Calculated properties

(0001) LaF<sub>3</sub>, ligand transfer F* + BCl3 → Cl* + BFCl2, which hands Cl to a top La atom (originally bonded to 9 F; already with 1 Cl in place of as many F), in-plane supercell area: 1.33 nm2 / r2SCAN+rVV10 (remark: this method missed its lab check on barriers; a lower path may exist; other bonds change too) / activation barrier relative to the adsorbed state: 0.54 eV / energy of the transition state relative to the isolated reactants: -0.74 eV / reverse reaction barrier with the products still adsorbed: 0.41 eV
hydroxylated α-Al<sub>2</sub>O<sub>3</sub>(0001) with 15.3 bridging OH per nm², reaction O-H* + AlMe2Cl → O-AlMe2* + HCl (first ligand exchange), computational cell spanning 1.37 nm^2 / rev-vdW-DF2//r2SCAN+rVV10 (remark: r2SCAN+rVV10 missed its lab check on barriers; a lower path may exist; the saddle may be that of another motion) / energy barrier relative to the adsorbed reactants: 1.27 eV / ΔE‡ relative to separated reactants: -0.57 eV / E(TS) − E(adsorbed products): 0.28 eV / overall barrier E<sub>b</sub> (biggest climb from any state to a downstream state, up to and including desorption): 1.55 eV
Ge(001)-(2×1) with all other surface sites capped by H, reaction Si2H6(g) → SiH3* + SiH3* (dissociative adsorption; SiH3 goes to the Ge atom and SiH3 to the Ga atom) at the two atoms of one dimer (bare Ge and bare Ga), 2.56 nm² simulation cell / r2SCAN+rVV10 (remark: this method missed its lab check on barriers) / activation barrier relative to the adsorbed state: 0.61 eV / apparent activation energy (TS relative to the separated reactants): 0.17 eV / reverse barrier height E<sub>b</sub>,rev: 1.31 eV / effective energy barrier (largest climb from any state to any later state on the path): 0.61 eV
bare GaAs(110) facet, reaction N2H4 → NHNH2* + H* (dissociative adsorption), 1.35 nm² simulation cell / ωB97M-V//r2SCAN+rVV10 (remark: r2SCAN+rVV10 missed its lab check on barriers) / activation barrier relative to the adsorbed state: 2.07 eV / apparent activation energy (TS relative to the separated reactants): 0.66 eV / reverse barrier height E<sub>b</sub>,rev: 1.17 eV
hydroxylated bixbyite In2O3(111), with 3.4 bridging OH per nm², reaction O-ZnMe* + H2O → O-Zn(OH)* + CH4 (co-reactant's ligand exchange; following O-H* + ZnMe2 → O-ZnMe* + CH4; the grafted Zn is bonded to one O and one OH of the surface), 1.78 nm² cell / RPBE//r2SCAN+rVV10 (remark: r2SCAN+rVV10 missed its lab check on barriers) / activation barrier relative to the adsorbed state: 1.66 eV / apparent activation energy (TS relative to the separated reactants): 1.20 eV / reverse activation barrier measured from the adsorbed final state: 0.95 eV
α-cristobalite SiO<sub>2</sub>(101) at 4.9 Si-CH<sub>3</sub> groups/nm², etch step (*O)3Si(CH3) + HF(g) + H2O(g) → (*O)3SiF + CH4(g) + H2O(g) (HF replacing CH3, with H2O as the proton's relay), lateral cell size: 1.63 nm² / HSE06-D3(BJ)//r2SCAN+rVV10 with a CCSD(T) cluster correction (remark: r2SCAN+rVV10 missed its lab check on barriers) / activation barrier relative to the adsorbed reactants: 2.31 eV / E(TS) − E(separated reactants): 1.55 eV / E(TS) − E(adsorbed products): 3.55 eV
GaN(0001) with three quarters of the topmost Ga atoms bearing OH and the remaining quarter bearing H<sub>2</sub>O, reaction O-H* + InMe3 → O-InMe2* + CH4 (first ligand exchange), 1.05 nm² simulation cell / rev-vdW-DF2//r2SCAN+rVV10 (remark: r2SCAN+rVV10 missed its lab check on barriers; other bonds change too; the polar slab has an unscreened field) / activation barrier relative to the adsorbed state: 0.30 eV / apparent activation energy (TS relative to the separated reactants): -0.42 eV / reverse activation barrier measured from the adsorbed final state: 1.61 eV / max(E<sub>j</sub> − E<sub>i</sub>) over all states i and later states j of the reaction path, including the desorbed state: 0.30 eV
β-Si3N4(0001) with 6.0 NH2 and 6.0 NH per nm², reaction Si-N-H* + Ti(NMe2)4 → Si-N-Ti(NMe2)3* + HNMe2 (next cycle's ligand exchange; following N-H* + SiCl4 → N-SiCl3* + HCl and then N-SiCl3* + NH3 → N-SiCl2(NH2)* + HCl and then N-SiCl2(NH2)* + NH3 → N-SiCl(NH2)2* + HCl and then N-SiCl(NH2)2* + NH3 → N-Si(NH2)3* + HCl; the grafted Si is bonded to one NH of the surface), 1.50 nm² cell / r2SCAN+rVV10 (remark: this method missed its lab check on barriers) / energy barrier relative to the adsorbed reactants: 0.65 eV / ΔE‡ relative to separated reactants: -0.10 eV / E(TS) − E(adsorbed products): 0.29 eV
clean AlN(10-10) surface, reaction SiH2Cl2(g) → SiH2Cl* + Cl* (dissociative adsorption; SiH2Cl goes to the N atom and Cl to the Al atom) at two bonded surface atoms (bare Al and bare N), computational cell spanning 1.23 nm^2 / r2SCAN+rVV10 (remark: this method missed its lab check on barriers; no saddle was found; the barrier from the intact adsorbed state is unknown; the path is probably at a poor site) / activation barrier from the start of the path: 0.00 eV
monoclinic ZrO<sub>2</sub>(-111), hydroxylated with 2.3 nm⁻² terminal OH, 2.3 nm⁻² bridging OH and 2.3 nm⁻² H<sub>2</sub>O, reaction O-H* + AlMe2(OiPr) → O-AlMe(OiPr)* + CH4 (first ligand exchange), 1.33 nm² simulation cell / RPBE//r2SCAN+rVV10 (remark: r2SCAN+rVV10 missed its lab check on barriers; other bonds change too) / activation barrier relative to the adsorbed state: 0.69 eV
adsorbate-free rutile-type SnO<sub>2</sub>(110), ligand transfer O* + COF2 → O-COF* + F*, which hands F to a top Sn atom (originally bonded to 5 O), in-plane supercell area: 1.29 nm2 / ωB97M-V//r2SCAN+rVV10 (remark: not checked against measurements; a barrierless path may exist; a higher saddle may lie on the way; sensitive to the slab's thickness; the saddle covers only a later part of the step) / activation barrier relative to the adsorbed state: 0.89 eV / energy of the transition state relative to the isolated reactants: -0.90 eV
otherwise adsorbate-free InN(10-10) surface, reaction NH2* → NH* + H* (decomposition of an adsorbed fragment; the group's H moves to a surface N atom that is three or more bonds from its site, and its N atom bonds to a surface In atom that is two bonds from its site) at two bonded surface atoms (In-NH2 and N-H), 1.61 nm² simulation cell / HSE06-D3(BJ)//r2SCAN+rVV10 (remark: r2SCAN+rVV10 missed its lab check on barriers; the surface rearranged as it relaxed) / E<sub>a</sub>: 1.44 eV / reverse barrier height E<sub>b</sub>,rev: 1.25 eV
bare Cu(111), reaction NMe2* → MeN=CH2* + H* (ligand's decomposition on a metal; following HNMe2 → NMe2* + H), 0.88 nm² cell / RPBE//r2SCAN+rVV10 / E<sub>a</sub>: 1.00 eV / reverse barrier height E<sub>b</sub>,rev: 0.97 eV
otherwise hydrogen-terminated Si(110) surface, reaction GeCl3* + H* → GeCl2* + HCl(g) (elimination from an adsorbed fragment; the group's Cl leaves with the other site's H, and its Ge atom bonds to that site) at two bonded surface atoms (Ge-GeCl3 and Ge-H), computational cell spanning 1.25 nm^2 / HSE06-D3(BJ)//r2SCAN+rVV10 with a CCSD(T) cluster correction (remark: not checked against measurements; the saddle may be that of another motion) / E<sub>a</sub>: 2.19 eV / E(TS) − E(adsorbed products): 0.31 eV / overall barrier E<sub>b</sub> (biggest climb from any state to a downstream state, up to and including desorption): 2.19 eV
bare m-HfO<sub>2</sub>(-111) surface, etch step *HfF + HF(g) → *HfF-F + H (on 1 O), where F is shared with Hf (HF splitting its H-F bond; once the site has reacted with 1 HF), in-plane supercell area: 1.31 nm2 / RPBE//r2SCAN+rVV10 (remark: not checked against measurements; a higher saddle may lie on the way; the saddle covers only a later part of the step) / activation energy from the initial state: 0.16 eV / energy of the transition state relative to the isolated reactants: -0.73 eV
F-Si(110) surface with each top Si atom singly terminated, etch step (*Si)(*SiF)SiF2 + F2(g) → (*Si)SiF3 + *SiF2 (F2 breaking the Si-Si chain bond; once the site has reacted with 1 F2), lateral cell size: 1.25 nm² / r2SCAN+rVV10 (remark: this method missed its lab check on barriers; a lower path may exist; for an etchant aimed at that atom, though a free one may go elsewhere) / activation barrier relative to the adsorbed reactants: 0.05 eV / E(TS) − E(separated reactants): -0.12 eV / overall reaction barrier, taken as the greatest climb from any state to one after it: 0.05 eV